{"compound": "ordered W0.5Mo0.5O3", "space_group": "R3m, #160", "system": "under uniaxial strain of -1% in the [0001] direction", "method": "r²SCAN", "remark": "without LO-TO splitting", "highest zone-center phonon [cm-1]": 1064}
{"compound": "Cu4Ru", "space_group": "R-3m, #166", "method": "MACE-MPA-0 (machine-learned potential)", "volume [Å³/atom]": 12.5}